Calculated properties

| crystal | system | functional | remark | computed band center of the Pb s-derived in-gap state above the valence band edge [eV] | computed bottom of the Pb s in-gap level, above E_VBM [eV] | computed top of the lead s level in the band gap relative to the valence band maximum [eV] | occupation fraction of the Pb s-derived gap state [%] | percentage of the Pb s defect level within the gap projected onto Pb [%] |
|---|---|---|---|---|---|---|---|---|
| InGaZnO₄:Pb (R3m, 25% substitution on the Zn site, [Pb] = 3.1×10²¹ cm⁻³) | non-SOC calculation, crystal with distinct Ga and Zn layers, ordered array of charge-neutral dopants, local symmetry Cs, undoped lattice constants from r2SCAN | TASK on r2SCAN geometries | not checked against measurements; the host is distorted throughout the cell | 1.63 | 1.01 | 1.82 | 100 | 30 |